With r²SCAN ΔSCF on r²SCAN+rVV10 geometries, we obtain for a surface Zn atom (bonded to 4 O; 1.8 Å below the adsorbate-free surface's top heavy atom) beside reacted AlMe2Cl (split into CH3AlCl (on O) and CH3 (on O)) on bare, unpassivated amorphous InGaZnO4 (surface coverage 0.86 nm⁻²) (remark: its lab check passed, but had no case like this; one small patch, and a learned potential made the glass; its calibration, in a metal, may not carry over; other products may be lower) an EB(Zn 2p3/2) (adsorbate-free surface E_vac = 0, calibrated to one experimental line) of 1027.31 eV. Calculations on a surface Zn atom (bonded to 3 O, and to O of the adsorbate; 1.4 Å below the adsorbate-free surface's top heavy atom; one of 3 alike) beside the adsorbed product of the step OH* + MeSO3H → O3SMe* + H2O on hydroxylated wz-ZnO(0001) (5.6 μ-OH nm⁻²) (surface coverage 0.92 nm⁻²) with PBEsol ΔSCF on r²SCAN+rVV10 geometries (remark: its lab check passed, but had no case like this; the slab has an unscreened polarization field; the slab's own field lowers the top's lines by roughly 0.2 eV against the substrate's; its calibration, in a metal, may not carry over; the product may have lower forms) yield an EB(Zn 2p3/2) (adsorbate-free surface E_vac = 0, calibrated to one experimental line) of 1024.69 eV.